First-principles data

V2GeO6 (C2/m), non-spin-polarized; WC (remark: doubtful: it includes the strain energy of another functional's geometry); energy relative to the ferromagnetically initialized configuration 54.75 meV per V atom
Ta5VPt2 (P-4m2), non-spin-polarized; r2SCAN meta-GGA (remark: doubtful: it includes the strain energy of another functional's geometry); energy relative to the ferromagnetically initialized configuration 90.64 meV per V atom
RbCaVI2Cl4 (C2), antiferromagnetic order between adjacent (110) planes; r2SCAN meta-GGA (remark: doubtful: it includes the strain energy of another functional's geometry); energy relative to the ferromagnetically initialized configuration -0.56 meV per V atom
In2VF6 (C2/m), antiferromagnetic order between adjacent (110) planes; BLYP (remark: doubtful: it includes the strain energy of another functional's geometry); energy relative to the ferromagnetically initialized configuration -6.95 meV per V atom
WV2O6 (C2), non-spin-polarized; DFT-LDA (remark: doubtful: it includes the strain energy of another functional's geometry); energy relative to the ferromagnetically initialized configuration -92.94 meV per V atom
BaVSSe2 (Amm2), no spin; DFT (PBEsol); energy relative to the ferromagnetically initialized configuration 40.70 meV per V atom
VPt3 (P63/mmc), no spin; PBEsol+SOC (remark: doubtful: it includes the strain energy of another functional's geometry); energy relative to the ferromagnetically initialized configuration -12.54 meV per V atom
Zr2VAl3 (R-3m), non-spin-polarized; HSE06 hybrid DFT (remark: doubtful: it includes the strain energy of another functional's geometry); energy relative to the ferromagnetically initialized configuration 292.0 meV per V atom
H2VO3 (C2/c), non-spin-polarized; DFT-LDA (remark: doubtful: it includes the strain energy of another functional's geometry); energy relative to the ferromagnetically initialized configuration -104.8 meV per V atom
TaNbV2O6 (R3), antiferromagnetic order between adjacent (0001) planes; rMS-RPBEl (remark: doubtful: it includes the strain energy of another functional's geometry); energy relative to the ferromagnetically initialized configuration 35.56 meV per V atom
ZrNb2VN4 (P2/m), antiferromagnetic order between adjacent (100) planes; DFT (PBEsol) (remark: doubtful: differences from other cells or methods may come from unequal k-meshes, smearings or other settings); energy relative to the ferromagnetically initialized configuration -8.80 meV per V atom
CdVF6 (Fm-3m), antiferromagnetic order between adjacent (001) planes; LDA+U (remark: doubtful: it includes the strain energy of another functional's geometry); energy relative to the ferromagnetically initialized configuration -736.2 meV per V atom